First-principles data

Within GGA-PBEsol, the neutral point defect $\mathrm{V_{S}}$ (site 2 of 6) in HgCd$_{5}$S$_{6}$ (P3m1) (36-site supercell) is found to have a mean outward NN displacement Δr around the defect of -0.417 Å and a greatest distance moved by any host atom of 0.684 Å. the VTiO$_{4}$(010) surface (Cmmm) (thickness t = 13.0 Å) was studied in GGA-PBEsol, where its density of states within about 0.2 eV of the Fermi energy equals 0.372 states/eV per atom, its spin polarization near the Fermi level equals 99.58 % and its largest local spin magnetic moment μ$_{spin}$ equals 1.068 μ_B. ordered Al$_{0.5}$Ga$_{1.5}$P$_{0.5}$Sb$_{0.5}$Bi (Cm) was studied in GGA-PBEsol, where its formation energy from the elements equals -0.1 eV per atom. Within PBE+D3(BJ), an isolated sheet of BiSbS$_{3}$ (C2/m) (layer count 1) is found to have a mean distance to the closest neighbouring atom of 2.711 Å, a height difference Δz between the highest and lowest atoms of 6.601 Å, a unit-cell parameter a of 3.935 Å and a unit-cell parameter b of 6.830 Å.